According to r2SCAN+rVV10, the P-3m1 La2O2Se (0001)/R-3m KLaO2 (0001) interface has a work of separation (WoS) of 0.257 J m⁻², a minimum distance across the interface d_min of 2.79 Å and an interfacial dipole energy of 0.474 eV.
According to r2SCAN+rVV10, the I41/a CaWO4 (001)/Fd-3m C (100) interface has a work of separation (WoS) of 1.41 J m⁻², a minimum distance across the interface d_min of 1.43 Å and an interfacial dipole energy of -1.59 eV.
According to r2SCAN+rVV10, the Fd-3m ScNi2 (100)/R-3m KLaO2 (10-14) interface (remark: this method failed a lab check: work of separation) has a work of separation (WoS) of 1.35 J m⁻².
At the r2SCAN+rVV10 level, the Pn-3m Ag2O (110)/I-42d CuAlSe2 (110) interface shows a work of separation (WoS) of 1.39 J m⁻², a minimum distance across the interface d_min of 1.71 Å and an interfacial dipole energy of -0.0584 eV.
According to r2SCAN+rVV10, the R-3 Pd20Te7 (11-20)/Fm-3m Cu (100) interface has a work of separation (WoS) of 2.82 J m⁻², a minimum distance across the interface d_min of 2.51 Å and a work function difference (film minus the substrate) of 0.294 eV.
According to r2SCAN+rVV10, Ag (001) in contact with Ta-terminated TaN (0001) (tungsten carbide structure) has an interfacial cleavage energy of 3.47 J m⁻², a work of adhesion (capped at twice the metal surface energy) of 2.59 J m⁻², a contact angle of 0 ° and a film–substrate separation of 2.33 Å.
At the r2SCAN+rVV10 level, the I-42m Zr3GeO8 (101)/I-42m NiSi3P4 (101) interface, fit 3 shows a work of separation (WoS) of 2.04 J m⁻², a minimum distance across the interface d_min of 1.62 Å and an interfacial dipole energy of -1.89 eV.
According to r2SCAN+rVV10, the I-42m Zr3GeO8 (001)/F-43m BeSe (100) interface has a work of separation (WoS) of 2.13 J m⁻², a minimum distance across the interface d_min of 1.62 Å and an interfacial dipole energy of -0.882 eV.